When ordered Zr0.5Ti2.5Sb (space group P-4m2, #115) is calculated with DFT (PBE), the magnetic moment is 0.00 μB per atom.

When Sr2LaFe2O7 (space group I4/mmm) is calculated with r2SCAN meta-GGA (remark: the magnetic order is undecided), the magnetic moment is 0.00 μB per atom.

When LiCuGa2Te4 (space group I-42m) is calculated with r²SCAN+rVV10, the magnetic moment is 0.00 μB per atom.

We ran r2SCAN meta-GGA on Zr5PbBi2 (space group Ama2, #40) and found that its magnetic moment is 0.00 μB per atom.

When Sr4SiI3Br (space group C2/m) is calculated with r²SCAN+rVV10, the magnetic moment is 0.00 μB per atom.

We ran r²SCAN+rVV10 on vacancy-ordered double perovskite cesium hexachlorotechnetate and found that its magnetic moment is 0.00 μB per atom.

We ran r2SCAN meta-GGA on U5ON4 (space group P-1, #2) and found that its magnetic moment is 0.00 μB per atom.

We ran r²SCAN+rVV10 on Ra2CdAs2 (space group Cmc2_1, #36) and found that its magnetic moment is 0.00 μB per atom.

We ran r²SCAN+U on ZnCoO2 (space group Pna2_1, #33) and found that its magnetic moment is 0.00 μB per atom.

When SrCaF4 (space group I41/amd) is calculated with DFT (PBE), the magnetic moment is 0.00 μB per atom.

We ran DFT (PBE) on Ba2NdMoO6 (space group I4/m, #87) (remark: 4f moments left out) and found that its magnetic moment is 0.03 μB per atom.

We ran r2SCAN meta-GGA on Y7ScO12 (space group Pa-3, #205) and found that its magnetic moment is 0.00 μB per atom.

We ran r2SCAN meta-GGA on Ra2BaUO6 (space group P1) and found that its magnetic moment is 0.00 μB per atom.

We ran r²SCAN+rVV10 on CdAs2O6 (space group P-31m) and found that its magnetic moment is 0.00 μB per atom.

When Heusler LuCu2In (space group Fm-3m) is calculated with r2SCAN meta-GGA, the magnetic moment is 0.00 μB per atom.

We ran r²SCAN+rVV10 on Cs2NaSb (space group F-43m, #216) and found that its magnetic moment is 0.00 μB per atom.